tetragonal Hf<sub>4</sub>CuGa(101) surface [P4/mcc, no. 124], 4.0 Å film
functional: BEEF-vdW
density of states N(E) averaged over approximately E<sub>F</sub> ± 0.2 eV: 1.101 states/eV per atom

tetragonal ZrW<sub>4</sub>Mo<sub>5</sub>(101) surface [P4/mmm, no. 123], 12.4 Å film
functional: r2SCAN+SOC
density of states N(E) averaged over approximately E<sub>F</sub> ± 0.2 eV: 0.698 states/eV per atom

monoclinic TaWMoSe<sub>6</sub> [Cm, no. 8], sheet, 2 layers
functional: r2SCAN-L
density of states N(E) averaged over approximately E<sub>F</sub> ± 0.2 eV: 0.423 states/eV per atom

FeZn [P4/mmm], (110) surface, 8.9 Å film
functional: PBEsol
density of states N(E) averaged over approximately E<sub>F</sub> ± 0.2 eV: 0.492 states/eV per atom
spin polarisation near the Fermi level: -26.02 %
maximum spin magnetic moment on a single atom: 2.469 μ_B

Sr<sub>4</sub>In<sub>2</sub>Ga, (10-11) film, about 14 Å thick (on the ordered crystal's own axes), with Ba for the outermost Sr
functional: PBEsol
density of states N(E) averaged over approximately E<sub>F</sub> ± 0.2 eV: 0.983 states/eV per atom

tetragonal Hf<sub>4</sub>CoAg(101) surface [P4/mmm, no. 123], 9.1 Å film
functional: HSE06
density of states N(E) averaged over approximately E<sub>F</sub> ± 0.2 eV: 0.618 states/eV per atom
spin polarisation near the Fermi level: 1.29 %

WRhPtNi [I-4m2]
functional: PBEsol
density of states N(E) averaged over approximately E<sub>F</sub> ± 0.2 eV: 0.638 states/eV per atom
Fermi-surface average of v<sub>F</sub>: 4.031 10⁵ m/s
shear modulus (VRH average): 141.1 GPa
E<sub>VRH</sub>: 367.2 GPa
C11: 418.8 GPa
C12: 256.6 GPa

hexagonal MgSc<sub>2</sub>N [P6<sub>3</sub>/mmc, no. 194]
functional: r²SCAN
density of states N(E) averaged over approximately E<sub>F</sub> ± 0.2 eV: 0.931 states/eV per atom

Y4Ag2ZnAl [R-3m], (10-10) surface, 5.8 Å film
functional: r2SCAN+SOC
density of states N(E) averaged over approximately E<sub>F</sub> ± 0.2 eV: 0.753 states/eV per atom

trigonal Au<sub>7</sub>Ag<sub>2</sub>(0001) surface [P-31m, no. 162], 14.2 Å film
functional: r2SCAN+D4+SOC
density of states N(E) averaged over approximately E<sub>F</sub> ± 0.2 eV: 0.278 states/eV per atom

CaPdIn<sub>2</sub>, (001) film, about 8 Å thick
functional: HSE06
density of states N(E) averaged over approximately E<sub>F</sub> ± 0.2 eV: 0.576 states/eV per atom

monoclinic Y<sub>2</sub>Ni<sub>2</sub>Cu<sub>3</sub>(100) surface [C2/m, no. 12], 13.2 Å film
functional: PBEsol
density of states N(E) averaged over approximately E<sub>F</sub> ± 0.2 eV: 0.548 states/eV per atom

Mn3Pt2Ni5 [Pmmm]
functional: PBEsol
density of states N(E) averaged over approximately E<sub>F</sub> ± 0.2 eV: 1.235 states/eV per atom
spin polarisation near the Fermi level: 15.82 %
shear modulus (VRH average): 74.26 GPa
E<sub>VRH</sub>: 195.9 GPa
maximum spin magnetic moment on a single atom: 3.354 μ_B
Hill-averaged Poisson ratio: 0.319

Ti<sub>2</sub>RuSi<sub>2</sub>, (100) film, about 9 Å thick (on the ordered crystal's own axes)
functional: WC
density of states N(E) averaged over approximately E<sub>F</sub> ± 0.2 eV: 0.702 states/eV per atom

trigonal Zr<sub>2</sub>TaC<sub>2</sub>N(11-20) surface [P3m1, no. 156], 9.7 Å film
functional: PBEsol
density of states N(E) averaged over approximately E<sub>F</sub> ± 0.2 eV: 0.372 states/eV per atom

Co3Zn2Ge2 [R-3m], (0001) surface, 12.9 Å film
functional: r²SCAN
density of states N(E) averaged over approximately E<sub>F</sub> ± 0.2 eV: 0.562 states/eV per atom